First-principles data

| formula | theory | remark | result |
|---|---|---|---|
| P-3m1 NiTe2(0001) on R-3m RbLaO2(0001) | r2SCAN+rVV10 with HSE06 band edges | this method failed a lab check: a barrier's change between two metals on one substrate | electron barrier 4.05 eV; hole barrier 0.700 eV |
| film of Mg(10-10) on Cu2O(111) | r2SCAN+rVV10 with HSE06 band edges | this method failed a lab check: a barrier's change between two metals on one substrate | electron barrier 0.395 eV; hole barrier 1.56 eV |
| rutile-type SnO2(101)–CuAu(101) interface | r2SCAN+rVV10 with HSE06 band edges | - | electron barrier 0.0334 eV |
| 1L-MoSi2N4 on a Zn(10-10) electrode | r2SCAN+rVV10 with HSE06 band edges | this method failed a lab check: a barrier's change between two contacts, against spectra | electron barrier 0.605 eV; hole barrier 1.77 eV |
| 1L-GaTe on a Ti(11-20) electrode | r2SCAN+rVV10 with HSE06 band edges | the sheet didn't stay whole; this method failed a lab check: a barrier's change between two contacts, against spectra | electron barrier 1.20 eV; hole barrier 0.922 eV |
| film of Cu(111) on Te3SeO8(001) | r2SCAN+rVV10 with HSE06 band edges | this method failed a lab check: a barrier's change between two metals on one substrate | electron barrier 1.02 eV; hole barrier 2.90 eV |
| Pm-3m MgAu(100) on P41212 SiO2(001) | r2SCAN+rVV10 with HSE06 band edges | this method failed a lab check: a barrier's change between two metals on one substrate | electron barrier 2.67 eV; hole barrier 4.88 eV |
| Pm-3m ThTe(110) on Fm-3m GeTe(100) | r2SCAN+rVV10 with HSE06 band edges | this method failed a lab check: a barrier's change between two metals on one substrate | electron barrier 0.147 eV; hole barrier 0.135 eV |